First-principles data

Task: estimate the PBE+D3(BJ) result for TaSnSe4 (No. 12).
Answer: lattice constant a 13.60 Å, lattice constant b 3.628 Å, lattice constant c 12.99 Å, density 7.265 g/cm³, mean distance to the nearest neighbour 2.638 Å and β of the conventional cell 118.7 °

Q: What does PBEsol give for chlorine-site selenium (next to 4 Br, 4 Cl and 3 La) in La2Cl3Br3 (No. 6) (x_Se = 8.33%)?
A: The lattice constant a is 7.499 Å, the lattice constant b is 4.389 Å, the lattice constant c is 7.775 Å, the mean distance from the doped site to its 11 nearest neighbours is 3.335 Å and the change in volume per atom is 0.891 %.

Q: What does rev-vdW-DF2 give for CuFeCl4 (No. 12)?
A: The lattice constant a is 11.60 Å, the lattice constant b is 3.438 Å, the lattice constant c is 6.308 Å, the density is 3.479 g/cm³, the mean distance to the nearest neighbour is 2.396 Å and the β of the conventional cell is 97.55 °.

Q: What does PBEsol give for magnesium-site cadmium in MgCuZn (No. 74) (x_Cd = 8.33%)?
A: The lattice constant a is 4.983 Å, the lattice constant b is 5.059 Å, the lattice constant c is 7.010 Å, the mean distance from the doped site to its 16 nearest neighbours is 2.968 Å and the change in volume per atom is -0.028 %.

Q: What does PBE give for NiIn2 (No. 140)?
A: The lattice constant a is 6.450 Å, the lattice constant c is 5.528 Å, the density is 8.329 g/cm³, the mean distance to the nearest neighbour is 2.752 Å and the shortest distance between two atoms is 2.752 Å.

Task: estimate the PBE+D3(BJ) result for selenium-site chlorine in beta-GaSe (+2.4% (0001) epitaxial strain, dopant fraction 1/16).
Answer: lattice constant a 3.868 Å, lattice constant c 15.79 Å, mean distance from the doped site to its 3 nearest neighbours 2.614 Å and change in volume per atom -0.423 %

Task: estimate the PBE result for Cs2Na2PBr (No. 99).
Answer: lattice constant a 5.178 Å and lattice constant c 8.251 Å

Task: estimate the r2SCAN result for arsenic-site tin in KNa2AsO4 (No. 121) (sublattice concentration 1/4).
Answer: lattice constant a 5.770 Å, lattice constant c 7.382 Å, mean distance from the doped site to its 4 nearest neighbours 1.953 Å and change in volume per atom 3.348 %

Q: What does r2SCAN give for Zr2TiN3 (P2/m)?
A: The lattice constant a is 5.502 Å, the lattice constant b is 3.172 Å and the lattice constant c is 7.779 Å.

Q: What does PBEsol give for tin-site indium in AgCu2Sn (No. 31) (sublattice concentration 1/8)?
A: The lattice constant a is 4.424 Å, the lattice constant b is 4.992 Å, the lattice constant c is 5.537 Å, the mean distance from the doped site to its 12 nearest neighbours is 2.796 Å and the change in volume per atom is -0.249 %.

Q: What does PBE+D3(BJ) give for tellurium-site phosphorus (site 4 of 4) in WMoTe4 (No. 11) (x_P = 3.12%)?
A: The lattice constant a is 6.291 Å, the lattice constant b is 3.470 Å, the lattice constant c is 13.42 Å, the mean distance from the doped site to its 3 nearest neighbours is 2.467 Å and the change in volume per atom is -0.364 %.

Q: What does r2SCAN give for phosphorus-site arsenic (site 3 of 3) in Sr2Cu6P5 (No. 139) (x_As = 10%)?
A: The lattice constant a is 4.106 Å, the lattice constant c is 24.68 Å, the mean distance from the doped site to its 5 nearest neighbours is 2.508 Å and the change in volume per atom is 1.278 %.